germanium vacancy close to the Ge(001)/HfO2 interface, Ge region, 7.5 Å from its upper (001) boundary with HfO2 (interface no. 1), 4 Ge in the site's first coordination shell | HSE06 (remark: one site in one model; shallow levels aren't counted; a nearby site is lower; a lower state of another sort isn't counted) | stable charge with the Fermi level at the VBM of Ge 0.00 e | stable charge with the Fermi level at the CBM of Ge -2 e
molybdenum disulfide, S primary knock-on atom (PKA), 2H polytype, bonded to 3 Mo, 150-atom cell at 0 K, r2SCAN+rVV10 lattice, recoil about 3° off [0001] and 47° from a bonded neighbour, impact parameter 0.2 Å to the S atom 3.1 Å ahead, single trajectory at 32.6 eV recoil energy | RPBE on r²SCAN geometries (remark: not checked against measurements) | energy stored in the relaxed damage 6.48 eV
23.6 F per nm² adsorbed on Ir(111) bearing a (2×2) quarter-monolayer of O in fcc hollows, 1.02 nm² surface cell | r²SCAN+rVV10 (remark: a rebuilt layer, which a real surface needn't reach; from a provisional projection) | mean ICOHP of the intact back bonds to O before the modification (lifted surface Ir bonded to 4 F of the added atoms) -3.44 eV | mean ICOHP of the intact back bonds to O after the modification (lifted surface Ir bonded to 4 F of the added atoms) -5.86 eV
Ga3AlP4 [P-43m, cubic], rhodium dopant on a gallium site, ordered alloy | r²SCAN with HSE06 band edges (remark: less sure for a partly filled d or f shell; a charge may not be stable) | transition level above valence band (-1/-2) 2.04 eV | transition level below conduction band (-1/-2) 0.24 eV
3C-gallium phosphide, vacancy on the phosphorus sublattice, spin magnetic moments of 1 and 0 μB in charge states +2 and +1, respectively | HSE06 + one-dimensional multiphonon theory (remark: one charge is never the lowest (negative U); such values missed their lab check badly, and real capture can be far faster) | direct multiphonon capture cross-section at 300 K (hole capture at charge +1) 1.7e-19 cm² | direct multiphonon capture cross-section at 150 K (hole capture at charge +1) 5.6e-22 cm² | direct multiphonon capture cross-section at 450 K (hole capture at charge +1) 1.2e-18 cm² | direct multiphonon capture coefficient at 300 K (hole capture at charge +1) 2.5e-12 cm³/s | activation energy of the capture cross-section near 300 K (hole capture at charge +1) 0.15 eV
the W vacancy on Si-terminated C11b WSi2(112), top atoms shifted to the lowest form found in the cut's own cell | RPBE (remark: the same calculation in r2SCAN missed its lab check on pure metals' adatoms; its lowest form is Si vacancy plus W vacancy plus Si adatom; a lower path may exist; may depend on the cell's size; this form of the face wouldn't be stable in equilibrium; may not be converged with the cell's size) | activation energy of diffusion, formation plus migration (along [11-1], stoichiometric crystal at 300 °C) 5.17 eV | activation energy of diffusion, formation plus migration (across [11-1], stoichiometric crystal at 300 °C) 5.07 eV
the reaction Hf(Cp)* → Hf* + (Cp)* on Si-terminated HfSi(210) (axes b < c < a) | optB88-vdW//rev-vdW-DF2 (remark: the same calculation in rev-vdW-DF2 missed its lab check; a much lower path may exist) | activation barrier from the adsorbed reactant 1.99 eV
amorphous In-Ga-Zn-O (In:Ga:Zn = 3:2:1), O atom (neighbours Ga at 1.84 Å (which has 4 O), In at 2.11 Å (6 O), In at 2.14 Å (5 O); 2.73 Å from the defect) at an O vacancy (charge 0; the missing O was bonded to 1 In and 2 Ga; nearest metals In at 1.7 Å, Ga at 1.8 Å, Ga at 2.6 Å, Ga at 3.1 Å and In at 3.8 Å) | r²SCAN with half a core hole (remark: such values missed their lab check; a learned potential made the glass) | shift of the onset of the O K-edge absorption (relative to the same atom without the defect) 0.16 eV | shift of the centroid of the O K-edge absorption (relative to the same atom without the defect) -0.20 eV